Crystal, Symmetry, System, Theory, Remark, Result
wurtzite GaN, P6₃mc, "titanium interstitial, charge +2, spin 1, about C3v symmetry, nucleus: Ga with 4 N at 1.94 to 1.97 Å, 4.08 Å from the atom with the most spin, mean of 3 alike", r2SCAN on HSE06 geometries, the isotropic part lacks core polarization; in a test radical the isotropic part was over 25% off the all-electron value, "isotropic hyperfine parameter a(⁶⁹Ga) -5.22 MHz; b(⁶⁹Ga) (axial hf term, A∥ = a + 2b) -0.41 MHz"
a-HfO₂ slab with 6.7 surface OH per nm², -, "inhibitor layer of methoxytrimethylsilane (bound by SiMe3(OMe) + H* → SiC3H9* + CH4O), 1.19 nm² of surface per supercell", HSE06-D3(BJ)//r2SCAN+rVV10, r2SCAN+rVV10 missed its lab check on layers' densities and losses; one patch of a glass that a learned potential made, reaction energy per additional molecule on increasing the coverage from 0 to 0.8 nm⁻² -0.57 eV; reaction energy per additional molecule on increasing the coverage from 0.8 to 1.7 nm⁻² -0.70 eV; reaction energy per additional molecule on increasing the coverage from 1.7 to 2.5 nm⁻² -0.36 eV; reaction energy per additional molecule on increasing the coverage from 2.5 to 3.3 nm⁻² -0.07 eV
bare ruthenium(0001), -, "reaction Hf(NMe2)4 → C8H23HfN4* + H* (by C-H scission; Hf(NMe2)4 = tetrakis(dimethylamido)hafnium) at a full inhibitor layer of HCOOH (bound by HCOOH → CHO2* + ½ H2; 7.6 per nm²), surface cell area 1.57 nm², p = 10 Pa", transition-state theory on optB88-vdW//r2SCAN+rVV10, "not checked against measurements; assumes that the H is carried off; the inhibitors move aside, over an unknown barrier; with estimated vibrations", "log₁₀ of the net reaction rate per surface site (s⁻¹) at 150 °C, side reactions ignored -5.7; log₁₀ of the net reaction rate per surface site (s⁻¹) at 250 °C, side reactions ignored -5.9; log₁₀ of the net reaction rate per surface site (s⁻¹) at 350 °C, side reactions ignored -6.0"
CH₃N(C)CH* → CH₃NC* + CH* on Co(0001), -, -, rev-vdW-DF2, not checked against measurements, ΔE_rxn (species adsorbed separately) -0.52 eV
otherwise H-passivated 4H-SiC(0001̄) surface with bilayer-high steps, -, "reaction PH2* → PH* + H* (decomposition of an adsorbed fragment; the group's H moves to a surface Si atom that is two bonds from its site) at two neighbouring atoms of a step's edge (Si-PH2 and bare Si), slab model with a 2.62 nm² lateral cell", r2SCAN+rVV10, -, "R(H-Si) in the transition-state geometry, new bond 1.83 angstrom; d(P–H) at the TS (bond cleaved) 1.74 angstrom; lower-bound estimate of the transition structure's imaginary frequency 1138 cm^-1"
bare tungsten(110), -, "reaction Mo(NtBu)2(NMe2)2 → Mo(NtBu)2(NMe2)* + NMe2* (Mo(NtBu)2(NMe2)2 = bis(tert-butylimido)bis(dimethylamido)molybdenum) at a full inhibitor layer of bis(dimethylamino)dimethylsilane (bound by SiMe2(NMe2)2 → SiC4H12N* + C2H6N*; 1.3 per nm²), surface cell area 1.48 nm², p = 10 Pa", transition-state theory on r2SCAN+rVV10, "not checked against measurements; a product has no bond to the surface, and might desorb; the inhibitors move aside, over an unknown barrier; with estimated vibrations", "log₁₀ of the net reaction rate per surface site (s⁻¹) at 150 °C, side reactions ignored -34.7; log₁₀ of the net reaction rate per surface site (s⁻¹) at 250 °C, side reactions ignored -29.3; log₁₀ of the net reaction rate per surface site (s⁻¹) at 350 °C, side reactions ignored -25.6"
zinc-blende InAs, F4̄3m, chromium interstitial, DD-RSH-CAM, "a lower state may be missing; spin-orbit coupling matters here, and is left out; less sure for a partly filled d or f shell; a charge may not be stable; this method missed its lab check", double donor level (+2/+1) above E_v 0.05 eV; double donor level (+2/+1) below E_c 0.49 eV
polar o-phase (Pca21) ZrO₂ (001) film with 6 layers of metal ions and vacuum on both sides, -, "c as the polar axis, each termination takes up 1 HF per cell of area 27 Å², terminations named for their as-cleaved polarity", r2SCAN on r2SCAN+rVV10 geometries, "not checked against measurements; the film left that phase as it relaxed, and what it became depends on the search; rough, as the bare film leaves this phase", E_ads per HF on the clean slab (negative if exothermic) -2.613 eV